Task: estimate the rev-vdW-DF2 result for surface-bound AlCl2F on aluminum-terminated Ni2Al3(10-11).
Answer: ΔZPE of adsorption 0.01 eV, q_Bader(ads) -1.39 e, ΔΦ_ads at an area of 1.21 nm² per adsorbate 0.81 eV and highest harmonic vibrational frequency of the adsorbate 527 1/cm

Q: What does rev-vdW-DF2 give for HF* on Si-terminated HfSi(210) (cell axes b < c < a)?
A: The ΔZPE of adsorption is 0.02 eV, the q_Bader(ads) is -0.15 e, the ΔΦ_ads at an area of 1.07 nm² per adsorbate is 0.04 eV and the highest harmonic vibrational frequency of the adsorbate is 2617 1/cm.

Q: What does rev-vdW-DF2 give for Zr(CH3O)(MeCp)2(CH3) adsorbed on Si-terminated ZrSi2(021) (axes c < a < b)?
A: The ΔZPE of adsorption is 0.05 eV, the q_Bader(ads) is -0.05 e, the ΔΦ_ads at an area of 1.53 nm² per adsorbate is -1.80 eV and the highest harmonic vibrational frequency of the adsorbate is 3149 1/cm.

Task: estimate the rev-vdW-DF2 result for Al(CH3)3 adsorbed on the Al/Ru-terminated RuAl(110) surface.
Answer: ΔZPE of adsorption 0.05 eV, q_Bader(ads) 0.26 e, ΔΦ_ads at an area of 1.01 nm² per adsorbate -0.43 eV and highest harmonic vibrational frequency of the adsorbate 3041 1/cm